DFT results

compound	symmetry	functional	result
orthorhombic YRuSi	Pnma	r2SCAN	resistivity rise at 300 K 0.37 % per K; resistivity at 77 K 10 μΩ cm; resistivity of 8nm wire along best of three axes at 300 K 55 μΩ cm; current weighted mean free path at 300 K 2.6 nm; Drude lifetime at 300 K 7.7 fs; electronic thermal conductivity by Wiedemann Franz at 300 K 10 W/(m K)
monoclinic SiTeS	P2$_1$/c	r²SCAN+rVV10	percent change of axes for 1 percent of volume (a) 0.49; percent change of axes for 1 percent of volume (b) 0.29; percent change of axes for 1 percent of volume (c) 0.21
trigonal Mg$_2$Mn$_2$Ta$_2$O$_9$	P$\bar{3}$c1	r²SCAN+U and HSE06	strongest infrared line 609 cm-1; strongest infrared line's intensity 2551 km/mol; total infrared intensity 12906 km/mol; highest polar longitudinal frequency 794 cm-1
orthorhombic SrEr$_2$S$_4$	Pnma	r2SCAN	rms displacement along one axis at 0 K (Sr) 0.044 Å; rms displacement along one axis at 0 K (Er) 0.034 Å; rms displacement along one axis at 0 K (S) 0.051 Å